DFT results

compound; space group; case; theory; remark; result
ordered Ga0.75Al0.25P; P-43m; sodium-for-aluminum substitution (NaAl), ordered compound, μi set to the pure elements; rev-vdW-DF2 with HSE06 band edges; not checked against measurements; "formation energy with Fermi level in mid gap 2.98 eV; most stable charge with Fermi level in mid gap -2 e"
hydrogen-terminated silicon (100)-(2×1) with one hydrogen atom at each end of every dimer; -; band of the Hf-O stretch of O bonded to C and Hf (one mode per cell) at the reacting site after the step Si-H* + Hf(MeCp)2Me(OMe) → Si-Hf(MeCp)2(OMe)* + CH4, A_cell = 1.2 nm²; rev-vdW-DF2; the product may have lower forms; harmonic wavenumber 470 cm-1
wurtzite GaN; P63mc; Tc on Ga's site, charge +1, spin 1/2, about Cs symmetry, nucleus: Tc with 4 N at 1.92 to 2.01 Å, part of the defect and with the most spin; hybrid DFT (HSE06); "transition-metal guests' couplings missed their lab check; the orbital term is left out, and may be large"; "isotropic ⁹⁹Tc hyperfine coupling a -266 MHz; axial ⁹⁹Tc hyperfine coupling b (A∥ = a + 2b) 123 MHz"
Ga on Si's site near the interface of Si3N4 on the polar faces of Al0.25Ga0.75N; -; 2.8 Å into the amorphous Si3N4 from interface 2, the N face, (000-1), of Al0.25Ga0.75N against Si3N4, at a site bonded to 4 N; DFT (r2SCAN); "one site in one model; a metastable level in HSE06; not converged with the cell's size; the same calculation in HSE06 missed its lab check"; transition level above valence band of Al0.25Ga0.75N (0/-1) 1.08 eV
sandwich of non-crystalline SiO2 between molybdenum (110) slabs enriched in oxygen by 1.8 atoms per nm²; -; "O atom (bonded to 1 Si at 1.61 Å and 1 Ti at 1.89 Å with an angle of 99°; bonded to the added Ti; 3.3 Å into the amorphous SiO2 from the electrode's outer plane) at Ti on Si's site (2.5 Å into the amorphous SiO2 from the electrode's outer plane) in a stack"; PBEsol ΔSCF on r2SCAN geometries; "atoms' shifts narrowly missed their lab check; one small model of the interface; the stack has a lower, rebuilt form; includes a wider rearrangement of the stack; a final state screened by an electron from the metal, up to 1 eV under the poorly screened one; the oxide's binding energies are probably too high"; core-level O 1s binding energy (from the Fermi level, calibrated to one measured line) 530.59 eV
amorphous In-Ga oxide (In:Ga = 1:5); -; "Ga atom (with a share of the trapped electrons; neighbours O at 1.96, 2.01, 2.02 and 2.11 Å; nearest metal Ga at 2.45 Å; 3.15 Å from the defect) at interstitial H (charge -1; as a hydroxyl; nearest metals Ga at 2.3 Å, Ga at 2.8 Å, Ga at 2.8 Å, Ga at 2.8 Å and Ga at 3.2 Å)"; HSE06 ΔSCF on r2SCAN geometries; "not checked against measurements; a learned potential made the glass; the structure isn't a minimum in HSE06; metals trap two of the electrons, and in HSE06 such forms are almost never as stable as charge +1; without the cell's charged background, about 0.2 eV higher per unit of positive charge"; core-level Ga 2p binding-energy shift (relative to its element's mean in the defect-free film) -0.65 eV
water-induced Ge–Ge bond scission in the Ge(GeH3)(OH)2-GeH3 cluster model of germanium in aqueous solution; -; 6 additional explicit water molecules, pure water, direct pathway without an adduct, not the lowest path found; ωB97M-V/C-PCM//B3LYP-D4; "this method missed its lab check; ωB97M-V's barriers for Ge and SiGe are far above those from measured etch rates"; Gibbs energy barrier at 25 °C (largest rise from the reactants or any minimum reached first) 137.6 kJ/mol
gold interstitial in amorphous Ru80P20; -; relaxation started from the biggest holes in the network, averaged over sites; PBEsol on r2SCAN geometries; "not checked against measurements; a learned potential made the glass"; solution energy (against bulk Au) 1.65 eV
amorphous Ga-Zn-O with Ga:Zn = 1:5; -; "Zn atom (bonded to 4 O; 2.33 Å from the defect) at interstitial H (charge -1; as a hydroxyl; nearest metals Zn at 2.3 Å, Zn at 2.4 Å, Zn at 2.5 Å, Ga at 2.5 Å and Zn at 2.7 Å)"; DFT (r2SCAN); "such values missed their lab check; a learned potential made the glass; metals trap two of the electrons, and in HSE06 such forms are almost never as stable as charge +1; includes a lasting rearrangement of the glass"; "quadrupole coupling C_Q of ⁶⁷Zn 15.4 MHz; field-gradient asymmetry η 0.47"
AbC CbA-stacked ZrSSe/HfSe2 heterobilayer with ZrSSe on top, ordered Se-Zr-S from the bottom; -; anion positions in capital letters, lowest plane first, strained to remove the lattice mismatch; HSE06-D3(BJ) on r2SCAN+rVV10 geometries; not checked against measurements; electrostatic potential step (vacuum above minus below) 48.1 mV
HfO2:(Al,H) in the polar Pca2₁ phase, 3.12% cation-site Al and 1.56% anion-site H; -; fully relaxed Hf31AlO63H supercell, one special quasi-random structure; r2SCAN+rVV10; -; "effective coordination number of Al 5.8; mean bond length of Al 1.954 Å; effective coordination number of Hf 6.7; mean bond length of Hf 2.126 Å; effective coordination number of O 3.4; mean bond length of O 2.120 Å"
GaAl3P4; P-43m; interstitial Mn, an ordered alloy; hybrid DFT (HSE06); "a lower state may be missing; this method missed its lab check on levels"; emission width at 300 K (hole capture at charge +1) 0.23 eV
pristine Al(111); -; "gain peak (mostly the rock of CH3 bonded to N; the 3rd highest in wavenumber of 3 such) in the infrared difference spectrum (after less before, reacting groups only, field normal to the surface, 20 cm-1 line width) of the step Hf(NMe2)4 → Hf(NMe2)3* + NMe2*, A_cell = 1.1 nm²"; r2SCAN+rVV10; "not checked against measurements; the product may have lower forms"; infrared intensity gained (per cell, as that of one line of the same height) 1.1 km/mol
amorphous In-Ga-O with In:Ga = 1:1; -; "O atom (bonded to 3 Ga; 3.95 Å from the defect) at an O vacancy (charge +2; the missing O was bonded to 2 In and 2 Ga; nearest metals Ga at 2.0 Å, Ga at 2.1 Å, In at 2.4 Å, In at 2.5 Å and Ga at 3.2 Å)"; DFT (r2SCAN); "such values missed their lab check; a learned potential made the glass"; "quadrupole coupling C_Q of ¹⁷O 5.75 MHz; field-gradient asymmetry η 0.43"
SiO2 on Si(001); -; "Si atom (bonded to 1 H at 1.50 Å, 1 O at 1.73 Å and 3 Si at 2.35 to 2.53 Å; bonded to the added H; 0.6 Å into the Si from the interface) at a regular Si-Si bond with added H (charge -1; 0.3 Å into the amorphous SiO2 from the interface) in a stack"; HSE06 ΔSCF; "atoms' shifts narrowly missed their lab check; one small model of the interface; the passivant doesn't stay bonded at the defect; the frozen core made Si's shifts 12% too large in test molecules"; core-level Si 2p binding-energy shift (relative to the mean line inside the Si without the defect) -0.09 eV
decomposition of SiH3Cl* to SiH2Cl* + H* over silicon-terminated tetragonal WSi2(112) with preadsorbed tungsten (18.5 atoms/nm²); -; lateral cell area: 1.24 nm²; optB88-vdW//rev-vdW-DF2; "the same calculation in rev-vdW-DF2 missed its lab check on clean surfaces' barriers; the surface itself rearranges; the layer rearranges into a higher form than its reference, and a lower one may exist; the layer is metastable; only an estimate, as no saddle converged; a reactant or product has no intact minimum; the clean surface's value is doubtful; it binds differently on the clean surface"; energy of the transition state less that on the clean surface, both relative to the gas -2.59 eV
amorphous SiO2 with 4.1 OH per nm²; -; "C atom (bonded to H, O and 2 C; one of 4 alike) of intact adsorbed Hf(OiPr)4, coverage 0.34 per nm²"; PBEsol ΔSCF on r2SCAN+rVV10 geometries; "not checked against measurements; one small patch, and a learned potential made the glass; the surface is metastable, as it has a lower form; at best metastable, as a reacted form is lower"; core-level C 1s binding-energy shift (relative to C bonded to H, O and 2 C in gaseous Hf(OiPr)4) -0.25 eV
a-InGaZnO (In:Ga:Zn = 5:1:6); -; "O atom (bonded to 1 In, 1 Ga and 1 Zn; 2.95 Å from the defect) at an O vacancy holding two H (charge +2; as one H on metal and a hydroxyl; the missing O was bonded to 4 Zn; nearest metals Zn at 1.9 Å, Zn at 1.9 Å, Zn at 2.0 Å, Zn at 2.0 Å and Ga at 3.6 Å)"; LAK on r2SCAN geometries; "such values missed their lab check; a learned potential made the glass"; quadrupole coupling C_Q of ¹⁷O 4.52 MHz
rhenium; P6_3/mmc; Sn impurity; DFT (r2SCAN); this method missed its lab check on differences between solutes; equilibrium activation energy of diffusion by vacancies, from its most stable site 4.73 eV
ethanol on bare IrO2(110); -; molecular adsorbate, areal density 0.83 nm⁻²; vdW-DF2; "the same calculation in r2SCAN+rVV10 missed its lab check; the thin slab distorts; at best metastable, as a reacted form is lower in r2SCAN+rVV10"; adsorption energy (negative if bound) -1.84 eV
amorphous In-Ga-O with In:Ga = 1:2; -; "O atom (bonded to 2 In and 2 Ga; 2.80 Å from the defect) at an O vacancy holding two H (charge 0; as two H on metals; the missing O was bonded to 3 Ga; nearest metals Ga at 1.9 Å, Ga at 2.3 Å, Ga at 2.4 Å, Ga at 2.9 Å and Ga at 3.0 Å)"; HSE06 on r2SCAN geometries; "such values missed their lab check; a learned potential made the glass"; quadrupole coupling C_Q of ¹⁷O 4.37 MHz
vanadium disilicide; P6_222; anti-site disordering, chemical long-range order 0.50 (1 ordered, 0 random), spin-polarized from a ferromagnetic start; DFT (PBEsol); "the lattice partly rebuilt itself on relaxing; a cell changed shape, which a film might not allow"; "typical distance from V to the nearest V 2.63 Å; typical distance from V to the nearest Si 2.44 Å; typical distance from Si to the nearest Si 2.45 Å"
an O vacancy with added N near the interface of Al2O3 on cation-terminated In0.5Ga0.5As(001); -; 0.1 Å into the In0.5Ga0.5As from interface 1, the upper cation-terminated (001) face of In0.5Ga0.5As against Al2O3; hybrid DFT (HSE06); "one site in one model; includes a wider rearrangement of the stack; this method missed its lab check"; transition level above valence band of In0.5Ga0.5As (+1/-1) 0.43 eV
bare Ir(111); -; loss peak (mostly the umbrella of CH3 bonded to Si) in the infrared difference spectrum (after less before, reacting groups only, field normal to the surface, 20 cm-1 line width) of the step Cl* + SiMe3* → SiMe3Cl (earlier: SiMe3Cl dissociates at its bond to Cl), 1.0 nm² cell; r2SCAN+rVV10; "such values missed their lab check in r2SCAN+rVV10; the product may have lower forms"; harmonic wavenumber 1255 cm-1
the reaction NH3* + O* → NH2* + OH* on Al/Cu-terminated θ-CuAl2(101); -; -; r2SCAN+rVV10//rev-vdW-DF2; "the same calculation in rev-vdW-DF2 missed its lab check; the surface itself rearranges"; activation barrier from the separately adsorbed reactants 0.71 eV
MgF2(110); -; ligand transfer F* + Sn(acac)2 → acac* + SnF(acac), which hands acac to a top Mg atom (originally bonded to 5 F), A = 1.58 nm² per surface cell; rev-vdW-DF2//r2SCAN+rVV10; not checked against measurements; "adsorption energy before reaction (negative if bound) -1.09 eV; reaction energy (from the separated reactants to the separated products) -0.48 eV; reaction energy (from the separated reactants to the adsorbed products, before desorption) -0.58 eV; desorption energy of the gaseous product 0.09 eV"
bare monoclinic HfO2(-111); -; ordered monolayer of the carboxylic acid C8H8O2 (R-COOH → RCOO* + H*, R = benzyl, H* on a surface anion), 2.29 molecules per nm², 1 per cell; r2SCAN+rVV10 on rev-vdW-DF2 geometries; not checked against measurements; reaction energy per molecule (from the uncoated surface and the gas, negative if favourable) -3.48 eV
unfunctionalized ZrN(100); -; ordered monolayer of the thiol C8H18S (R-SH → RS* + ½ H2, R = octyl); r2SCAN+rVV10 on rev-vdW-DF2 geometries; this kind of calculation missed its lab check; packing density with the lowest energy per molecule (out of 3.18, 3.82 and 4.77) 3.82 molecules/nm²
amorphous InGaZnO4 with 6.9 OH per nm²; -; "surface O atom (bonded to Zn and Ga, and to Sn of the adsorbate; 0.5 Å below the adsorbate-free surface's top heavy atom) beside the adsorbed product of the step O-SnMe(NMe2)2* + H2O → O-SnMe(NMe2)(OH)* + HNMe2 (earlier: SnMe(NMe2)3 binds at O-H and loses NMe2 as HNMe2), coverage 0.86 per nm²"; r2SCAN ΔSCF on r2SCAN+rVV10 geometries; "its lab check passed, but had no case like this; one small patch, and a learned potential made the glass; the surface is metastable, as it has a lower form; the product may have lower forms"; "core-level O 1s binding energy (from the vacuum level of the adsorbate-free surface, calibrated to one measured line) 534.96 eV; core-level O 1s binding-energy shift (relative to the substrate's own line) 0.41 eV; initial-state part of the O 1s shift (relative to the substrate's own line) 0.09 eV; final-state (screening) part of the O 1s shift (relative to the substrate's own line) 0.32 eV"
interstitial N near the a-Al2O3/a-InGa3Zn2O8 interface; -; 0.7 Å into the amorphous InGa3Zn2O8 from interface 2, bonded to 1 In + 2 O at charge +3, bonded to 1 Ga + 1 O + 2 Zn at charge -1, Fermi level at the VBM of amorphous InGa3Zn2O8, against N2 molecules; hybrid DFT (HSE06); "one site in one model; includes a wider rearrangement of the stack; not checked against measurements"; "formation energy (charge +2) -1.46 eV; formation energy (charge +1) 0.74 eV"
CuCl2(001); -; reaction Cu(acnac)* + Cl* + Hacnac(g) → Cu(acnac)2* + HCl(g) (acnac = 4-iminopent-2-en-2-olate) at a top Cu atom (originally bonded to 4 Cl), A = 1.67 nm² per surface cell; HSE06-D3(BJ)//r2SCAN+rVV10; "not checked against measurements; a lower magnetic state may exist; a state is an ion pair, not a neutral adsorbed molecule; a state may be metastable; an electron also moves, which the equation doesn't show; its electronic state is in doubt"; reaction energy of the ligand's uptake 0.92 eV
CH2CH(CH2)NH(ads) on NiAl(100) with Al termination; -; -; rev-vdW-DF2; this method missed its lab check; formation energy (against CH4(g), NH3(g) and H2(g)) 0.11 eV